Computed values

Compound  Case  Method  Remark  Bond dissociation energy at 0 K [eV]
the gas-phase dissociation SiCl2(C2H4) → SiCl2 + C2H4  -  CCSD(T)//ωB97X-D3(BJ)  not checked against measurements  0.93
the gas-phase dissociation RuOBr4 → RuBr4 + O  -  ωB97M-V//ωB97X-D3(BJ)  not checked against measurements; unsure, as CCSD(T) disagrees  3.01
BeF + F channel of gas-phase BeF2 dissociation  -  PBE0-D3(BJ)//ωB97X-D3(BJ)  not checked against measurements  6.91
cleavage of the SiH–SiH3 bond in gas-phase SiH3SiH  -  r2SCAN-D4//ωB97X-D3(BJ)  not checked against measurements  2.48
SiF2Br + Br channel of gas-phase SiF2Br2 dissociation  -  CCSD(T)//ωB97X-D3(BJ)  not checked against measurements  4.09
the gas-phase dissociation MoFCl3 → MoFCl2 + Cl  -  PBE0-D3(BJ)//ωB97X-D3(BJ)  not checked against measurements  3.39
gas-phase dissociation ZnMe2(NH3) → ZnMe2 + NH3  -  r2SCAN-D4//ωB97X-D3(BJ)  not checked against measurements  0.29
B(SiH3)Cl + Cl channel of gas-phase B(SiH3)Cl2 dissociation  -  ωB97M-V//ωB97X-D3(BJ)  not checked against measurements  5.13
FeI + I channel of gas-phase FeI2 dissociation  -  r2SCAN-D4//ωB97X-D3(BJ)  not checked against measurements; a ground state's spin is unsure  3.44
the gas-phase dissociation SiCpMe2 → SiCpMe + CH3  -  CCSD(T)//ωB97X-D3(BJ)  not checked against measurements  2.14
the gas-phase dissociation GeH3(NMe2) → GeH3 + NMe2  -  PBE0-D3(BJ)//ωB97X-D3(BJ)  not checked against measurements  2.87
GaI + Cl channel of gas-phase GaClI dissociation  -  CCSD(T)//ωB97X-D3(BJ)  not checked against measurements  2.14
the gas-phase dissociation ZnMe(hmds) → Zn(hmds) + CH3  hmds: bis(trimethylsilyl)amido  PBE0-D3(BJ)//ωB97X-D3(BJ)  not checked against measurements  3.18
InCl2(PH3) + Cl channel of gas-phase InCl3(PH3) dissociation  -  B2GP-PLYP-D3(BJ)//ωB97X-D3(BJ)  not checked against measurements  3.89
cleavage of the TaCl4–SiH3O bond in gas-phase TaCl4(OSiH3)  -  r2SCAN-D4//ωB97X-D3(BJ)  not checked against measurements  4.67
SiO(OH) + F channel of gas-phase SiOF(OH) dissociation  -  ωB97M-V//ωB97X-D3(BJ)  not checked against measurements  6.31